Calculated properties

| compound | symmetry | case | theory | volume [Å³/atom] |
|---|---|---|---|---|
| LaCu2BiO2Se2 | P4mm, No. 99 | - | DFT-r2SCAN | 17.8 |
| Sr3MoO6 | P2_1/c, No. 14 | -2% biaxial strain in the (100) plane | DFT-r2SCAN | 14.6 |